First-principles data

Formula & Symmetry & System & Functional & Absorption cross-section at the first C K-edge peak with a full core hole [Mb] \\
\hline
Cr2Mn4GeSiC2 & Amm2 & element: C, hole: whole & r2SCAN, with a whole hole & 2.410 \\